## cubic PtFeMnTi (F-43m)
r²SCAN results
remark: doubtful: it includes the strain energy of another functional's geometry
formation energy: -0.44 eV/atom

## orthorhombic Al7Cu2Ni3PtCo (Amm2)
PET-OMat-S (machine-learned potential) results
formation energy: -0.56 eV/atom

## rhombohedral trinickel carbide
r²SCAN results
formation energy: 0.05 eV/atom
experiment: Ni3C (hexagonal, R-3c): formation enthalpy 36 kJ/mol (298 K)

## hexagonal In3IrCa3Ge2 (P-62m)
r²SCAN+SOC results
remark: doubtful: it includes the strain energy of another functional's geometry
formation energy: -0.63 eV/atom

## CaAu5Ga2 (Immm)
r²SCAN+SOC results
remark: doubtful: it includes the strain energy of another functional's geometry
formation energy: -0.40 eV/atom

## Zn2PAs3 (Cmc21)
GGA-PBEsol results
formation energy: -0.03 eV/atom

## cubic V12Ge3As (Fm-3)
rMS-RPBEl results
remark: doubtful: it includes the strain energy of another functional's geometry
formation energy: -0.43 eV/atom

## tetragonal Cu8Ti (I4/mmm)
r²SCAN+D3(BJ)-ATM results
formation energy: 0.02 eV/atom